Simulation summary

| formula | case | method | remark | result |
|---|---|---|---|---|
| hexagonal wurtzite Al0.67Sc0.33N with a cation-site Be fraction of 2.08% and an anion-site O fraction of 2.08% | zero external stress, random alloy modelled by one Al31Sc16BeN47O SQS, no domain walls | DFT (LDA) | not checked against measurements | C11 298 GPa; C12 150 GPa; C13 133 GPa; C33 180 GPa; C44 100 GPa |
| wz-Al0.67Sc0.33N:Zn,Ti with 2.08% Zn and 2.08% Ti as percentages of all cation sites | zero external stress, random alloy modelled by one Al30Sc16TiZnN48 SQS, no domain walls | r2SCAN+rVV10 | not checked against measurements | C11 308 GPa; C12 152 GPa; C13 134 GPa; C33 200 GPa; C44 101 GPa |
| polar Pca2₁ phase of Hf0.5Zr0.5O2 with 12.5 cat.% Sc and compensating vacancies on 3.12% of O sites | one Hf14Zr14Sc4O62 quasi-random supercell as a single-domain (111) film, equibiaxial strain of 0%, Voigt axes set with 1 on the long axis and 3 on the polarization vector counted from the fluorite structure | r2SCAN+rVV10 | not checked against measurements | C11 315 GPa; C22 398 GPa; C33 406 GPa; C23 135 GPa; C13 99 GPa; C12 142 GPa |
| wurtzite Al0.67Sc0.33N containing 4.17 at.% indium relative to total cations | zero external stress, random alloy modelled by one Al30Sc16In2N48 SQS, no domain walls | DFT-r2SCAN | not checked against measurements | C11 304 GPa; C12 145 GPa; C13 130 GPa; C33 210 GPa; C44 99 GPa |
| wurtzite GaN with Zn on 8.33% of the cation sites and Ti on 8.33% of the cation sites | (0001) film at -2% biaxial strain, one quasi-random Ga40Zn4Ti4N48 cell, single domain | DFT-PBEsol | not checked against measurements | C11 347 GPa; C12 158 GPa; C13 111 GPa; C33 380 GPa; C44 77 GPa |
| wurtzite AlN with Zn on 8.33% of the cation sites and Sn on 8.33% of the cation sites | stress-free, one quasi-random Al40Zn4Sn4N48 cell, single domain | r2SCAN+rVV10 | not checked against measurements | C11 373 GPa; C12 136 GPa; C13 107 GPa; C33 354 GPa; C44 107 GPa |
| wurtzite Ga0.75Sc0.25N containing 2.08 at.% lutetium relative to total cations | zero external stress, random alloy modelled by one Ga35Sc12LuN48 SQS, no domain walls | DFT (LDA) | not checked against measurements | C11 298 GPa; C12 145 GPa; C13 126 GPa; C33 259 GPa; C44 77 GPa |
| polar Pca2₁ phase of Hf0.5Zr0.5O2 with 12.5 cat.% Y and compensating vacancies on 3.12% of O sites | one Hf14Zr14Y4O62 quasi-random supercell as a single-domain (001) film, equibiaxial strain of -2%, Voigt axes set with 1 on the long axis and 3 on the polarization vector counted from the fluorite structure | DFT-r2SCAN | not checked against measurements | C11 383 GPa; C22 396 GPa; C33 417 GPa; C23 152 GPa; C13 132 GPa; C12 186 GPa |
| La,Ga-codoped polar orthorhombic (Pca2_1) Hf0.5Zr0.5O2 with La on 3.12% and Ga on 3.12% of the cation sites and compensating vacancies on 1.56% of the O sites | σ = 0, Hf15Zr15LaGaO63 SQS (one configuration), monodomain, direction 1 = longest axis, direction 3 = +P defined from the fluorite structure | r2SCAN+rVV10 | not checked against measurements | C11 363 GPa; C22 355 GPa; C33 349 GPa; C23 111 GPa; C13 103 GPa; C12 138 GPa |
| polar Pca2₁ phase of HfO2 with 12.5 cat.% Yb and compensating vacancies on 3.12% of O sites | σ = 0, Hf28Yb4O62 SQS (one configuration), monodomain, direction 1 = longest axis, direction 3 = +P defined from the fluorite structure | DFT-HSE06 | not checked against measurements | C11 335 GPa; C22 394 GPa; C33 397 GPa; C23 131 GPa; C13 104 GPa; C12 137 GPa |
| polar Pca2₁ phase of ZrO2 with 3.12 cat.% Sr and compensating vacancies on 1.56% of O sites | one Zr31SrO63 quasi-random supercell as a single-domain (001) film, equibiaxial strain of -3%, Voigt axes set with 1 on the long axis and 3 on the polarization vector counted from the fluorite structure | DFT (LDA) | not checked against measurements | C11 447 GPa; C22 356 GPa; C33 401 GPa; C23 148 GPa; C13 155 GPa; C12 218 GPa |
| wz-AlN:Ca,Zr with 8.33% Ca and 8.33% Zr as percentages of all cation sites | (0001) thin film under -2% biaxial strain, one quasirandom Al40Ca4Zr4N48 supercell, monodomain state | DFT-r2SCAN | not checked against measurements | C11 351 GPa; C12 156 GPa; C13 120 GPa; C33 335 GPa; C44 89 GPa |